Calculated properties

Task: estimate the r2SCAN ΔSCF on r2SCAN+rVV10 geometries result for a C atom (in C4H8O; bonded to 3 H and C) of reacted butanal (inserted into a surface Si-O bond) on SiO2 (amorphous, 4.1 surface OH per nm²) (coverage 0.69 × 10¹⁴ cm⁻²) (remark: not checked against measurements; one small patch, and a learned potential made the glass; the surface is metastable, as it has a lower form; other products may be lower).
Answer: core-level C 1s binding-energy shift (relative to C bonded to 3 H and C in gaseous butanal) -0.53 eV, initial-state part of the C 1s shift (relative to C bonded to 3 H and C in gaseous butanal) 0.17 eV and final-state (screening) part of the C 1s shift (relative to C bonded to 3 H and C in gaseous butanal) -0.70 eV